Calculations on the reaction O-H* + Hf(NMe2)4 → O-Hf(NMe2)3* + HNMe2 (Hf(NMe2)4 = tetrakis(dimethylamido)hafnium) at a full inhibitor layer of butanethiol (bound by BuSH → C4H9S* + H*; 0.7 per nm²) on amorphous SiO2 dried to 1.4 free OH per nm², with strained Si atoms exposed (1.45 nm² of surface per supercell) with HSE06-D3(BJ)//r2SCAN+rVV10 (remark: not checked against measurements; from a constrained structure, not a true saddle; one patch of a glass that a learned potential made; the slab has a lower form) yield a ΔE_TS (vs. separated reactants) of -1.05 eV and an E_a from the adsorbed state of 1.11 eV.
Calculations on C on Se's site beside a vacancy of Se in the same plane in free-standing monolayer 2H-WSe2 with dielectric-dependent range-separated hybrid r2SCAN (remark: a charge is only barely stable; such values missed their lab check) yield a (0/+) donor level above the valence band of 0.09 eV, a donor ionization energy (0/+) of 2.49 eV and an ε(+1/0) vs. vacuum of -5.68 eV.
Calculations on W_Cu substitutional defect in amorphous Cu50Ta50 (averaged over sites) with DFT-r2SCAN (remark: a learned potential made the glass) yield a net Bader charge of W of -0.43 e, a Bader volume of W of 17.2 Å3, a local magnetic moment of W of 0.0 Bohr magnetons and a NN distance around W of 2.52 Å.
Calculations on gaseous CHF2CF2 (name: 1,1,2,2-tetrafluoroethyl radical) with B2GP-PLYP-D3(BJ)//ωB97X-D3(BJ) yield an adiabatic ionization potential of 8.93 eV and an AEA of 1.53 eV.
With scalar-relativistic r2SCAN, we obtain for an isolated pair of neutral Ti and Lu atoms (lowest electronic state found, the interaction energy over the bare nuclei's repulsion) (remark: not checked against measurements) a screening function φ(0.7 Å) of 0.0190, a screening function φ(0.8 Å) of 0.0126 and a screening function φ(0.9 Å) of 0.00836.
With DFT-r2SCAN, we obtain for an O atom (bonded to 3 In and 1 Ga; 3.94 Å from the defect) (the lower in shift of 2 such) at an O vacancy holding two H (charge +2; as one H on metal and a hydroxyl; the missing O was bonded to 4 In; nearest metals In at 2.1 Å, In at 2.3 Å, In at 2.6 Å, In at 2.6 Å and In at 3.3 Å) in a-InGaZnO (In:Ga:Zn = 4:2:3) (remark: not checked against measurements; a learned potential made the glass; without the cell's charged background, about 0.2 eV higher per unit of positive charge; with the core hole its sign may differ) an O 1s binding energy shift in the initial-state approximation, relative to the O mean in the pristine film of 0.38 eV and a change in the atom's initial-state O 1s binding energy on introducing the defect of 0.15 eV.
With DFT-HSE06, we obtain for an Ag atom occupying an Al lattice site (Ag_{Al}) in InAl7N8 in Cm (atomically ordered alloy, substitution at the 2a Wyckoff site, 4 neighbouring N atoms, average site–N distance 1.91 Å) (remark: less sure for a partly filled d or f shell; the host's gap may be too narrow) a (2-/-) double acceptor level above the valence band of 2.26 eV and a (2-/-) double acceptor level below the conduction band of 2.29 eV.
With transition-state theory on ωB97M-V//r2SCAN+rVV10, we obtain for the reaction SiHCl3(g) + H* → SiHCl2* + HCl(g) (exchange with a surface group; the two bonds swap partners) at a surface Si atom that is rebonded to a step on H-covered Si(001)-2×1 with rebonded SB steps (4.73 nm² cell) (remark: not checked against measurements) a log10 k (s⁻¹) for barrier crossing from the adsorbed state, 800 °C of 3.3 and a log10 k (s⁻¹) for barrier crossing from the adsorbed state, 1000 °C of 4.9.
With r2SCAN molecular dynamics, we obtain for a primary O recoil in Si2N2O (200-atom sinoite supercell with a > b > c at 0 K, struck atom 2-fold coordinated by Si, momentum along [0.34 -0.12 -1], at 70° to the direction of a bonded atom, initial line of flight passing 0.9 Å from the N atom 3.4 Å ahead) a maximum displacement of the primary knock-on atom after a recoil of 9.95 eV of 1.96 Å, a maximum displacement of the primary knock-on atom after a recoil of 10.9 eV of 2.44 Å and a maximum displacement of the primary knock-on atom after a recoil of 11.9 eV of 2.82 Å.
Calculations on Ba-substituted perovskite SrZrO3 (6 Ba on Sr sites per 8 formula units) (stress-free crystal modeled by one SQS with P21/m symmetry, pseudocubic lattice constants a ≤ b ≤ c) with DFT (LDA) (remark: the same calculation in PBEsol on the r2SCAN+rVV10 structure missed its lab check) yield an electronic dielectric constant along a of 4.85, a b-axis optical permittivity of 4.85 and an optical dielectric constant along the c axis of 4.93.
Calculations on scandium-doped Hf0.5Zr0.5O2, monoclinic P21/c polymorph, 6.25% cation-site substitution, 1.56% of O sites vacant as compensation (coherent with the (111) plane of the polar phase at +3% biaxial strain, in its own most stable orientation, one SQS supercell (Hf15Zr15Sc2O63)) with DFT (LDA) (remark: not checked against measurements) yield a mean static k value at fixed strain of 19.5, a clamped static out-of-plane κ for a long axis about 55° and a 2-fold axis about 55° to the film normal, the normal lying in the obtuse angle of 19.3, an orientationally averaged ε_∞ of 5.23, a smallest principal static relative permittivity, strain-clamped of 16.3, a middle eigenvalue of the static dielectric tensor at fixed strain of 20.3 and a largest principal static dielectric constant at fixed strain of 22.0.
Calculations on interstitial K in amorphous SiBCN containing 8% H (defect charge +1, ensemble average over cells) with DFT-r2SCAN (remark: not checked against measurements; the glass is a bond-switching model; the guest binds to a flaw of the glass in some cells) yield a barrier for 10 Å migration out of its deepest site of 1.49 eV.